- HfSSe (Cm), 2D sheet, thickness 1 layer: HSE06@PBE ionization potential 6.28 eV
- Si3C2Ge (I-4m2), B substitutional on C (B_{C}), 1/10 substitution: DFT-r2SCAN density of states within about 0.4 eV of the Fermi level 0.167 states/eV per atom